Calculated properties

rVV10 run on MoSeTe (P-6m2), -4.5% biaxial strain in the (0001) plane, other dimensions held finished: theoretical energy gap = 0.17 eV
GFN1-xTB (tight binding) run on trigonal SnSi5 (P3m1), cell parameters taken from GeSi5 finished: bulk modulus B = 100 GPa
r2SCAN meta-GGA run on orthorhombic NbTaAsP (Imm2) finished: maximum first-shell Ta–neighbour separation r_max = 2.605 Å
r2SCAN meta-GGA run on orthorhombic Al4GaInAs6 (C222), +2.4% isotropic strain within the (001) plane finished: maximum first-shell In–neighbour separation r_max = 2.628 Å, out-of-plane strain normal to (001) = -2.353 %
DFT (PBE) run on monoclinic ordered Hf0.5Zr0.5O2 (C2/m), -0.5% isotropic strain within the (010) plane finished: V/N = 11.0 Å³ per atom
r2SCAN meta-GGA run on WIrO6 (P4/mmm) finished: length of lattice vector a = 5.353 Å, c lattice constant = 3.776 Å, crystallographic density D_x = 7.244 g cm⁻³, mean NN distance = 1.888 Å, distance from tungsten to the closest atom in its first coordination shell = 1.888 Å, maximum first-shell W–neighbour separation r_max = 1.888 Å
MACE-MPA-0 (machine-learned potential) run on rhombohedral Ni3CoGe4 (R3) finished: V/N = 12.8 Å³ per atom
GLLB-SC run on rhombohedral ordered Mg0.5Hg0.5S (R3m) finished: hole effective mass (harmonic mean over directions) = 0.409 m0
r2SCAN+rVV10 run on rhombohedral BiLa2FeO6 (R-3) finished: V/N = 14.3 Å³ per atom
DFT (PBE) run on monoclinic AuB3O6 (C2) finished: formation enthalpy = -1.67 eV/atom
DFT (PBE) run on rhombohedral AlFeBi2O6 (R3) (remark: not the ground state) finished: V/N = 12.3 Å³ per atom
DFT (PBEsol) run on cubic V6GeGa (Pm-3) finished: V/N = 13.2 Å³ per atom
DFT (PBE) run on orthorhombic ordered InAs0.5Sb0.5 (Pmn2_1) finished: relative energy E_rel (reference: P3m1 ordering) = -6.516 meV per atom
GFN1-xTB (tight binding) run on rocksalt titanium(III) nitride, +3% strain applied along the [001] axis finished: E_strained − E_unstrained = 7.041 meV per atom, σ (uniaxial, tension positive) = 7.148 GPa
DFT (PBEsol) run on Pb2HfTiO6 (P4mm) (remark: doubtful) finished: average electron effective mass = 0.46 m0
HSE06@PBE run on monoclinic PtHfS4 (P2/m), +3% strain along [100], no Poisson relaxation finished: theoretical E_g (direct) = 1.814 eV
DFT (PBE) run on monoclinic Sn2Ge2SeTe3 (Cm), +0.8% strain applied along the [001] axis finished: maximum first-shell Te–neighbour separation r_max = 3.396 Å, mean transverse strain ε_trans = -0.319 %
DFT (PBEsol) run on tetragonal CaSm (P4/mmm), cell parameters taken from SmLa finished: mean NN distance = 3.602 Å, average distance from the Ca site to its 12 nearest neighbors = 3.609 Å
DFT-LDA run on demicheleite-(Cl) (BiSCl) (Pnma), -3% uniaxial strain along [010] finished: average electron effective mass = 0.86 m0
DFT (PBEsol) run on orthorhombic Ni2CoGe6 (Immm) finished: theoretical energy gap = 0.00 eV
DFT (PBEsol) run on trigonal Ga2ZnNi (P-3m1) finished: length of lattice vector a = 3.850 Å, c lattice constant = 4.818 Å, crystallographic density D_x = 7.075 g cm⁻³, mean NN distance = 2.411 Å, distance from gallium to the closest atom in its first coordination shell = 2.412 Å, maximum first-shell Ga–neighbour separation r_max = 2.907 Å
PET-MAD-S 1.6 (machine-learned potential) run on trigonal Zn3CdMg2Te6 (P3m1) finished: bulk modulus B = 40 GPa
PBE+D3(BJ) run on GeSSe, two-dimensional structure, in-plane strain: +2%, biaxial (remark: doubtful) finished: CBM depth below vacuum = 5.93 eV
DFT (PBE) run on tetragonal ordered Si0.75Ge0.25 (P-4m2) finished: crystallographic density D_x = 3.080 g cm⁻³, mean NN distance = 2.386 Å, length of lattice vector a = 3.913 Å, c lattice constant = 5.526 Å, average distance from the Ge site to its 4 nearest neighbors = 2.414 Å